Computed values

Formula  Space group  Method  Remark  Energy of mixing from Ti3CrN4 and Hf3CrN4 in the P4/mmm structure [meV/atom]
orthorhombic Hf<sub>3</sub>Ti<sub>3</sub>Cr<sub>2</sub>N<sub>8</sub>  No. 71  WC  doubtful: it includes the strain energy of another functional's geometry  23.27
tetragonal HfTi<sub>5</sub>Cr<sub>2</sub>N<sub>8</sub>  No. 139  SCAN  not the ground state; doubtful: it includes the strain energy of another functional's geometry  23.60